Calculated properties

formula, theory, nearest Pd neighbor distance in the transition-state geometry of the most favorable hop [Å], height above the topmost atom of the clean surface at the saddle point of the lowest-barrier hop [Å], Bader charge at the saddle point for the most favorable hop [e], magnitude of the Hirshfeld atomic spin population N↑ − N↓ of the adatom at the easiest hop's saddle point [μB]
a single Mn adatom on Pd(100), PBEsol, 2.36, 1.81, 0.68, 4.53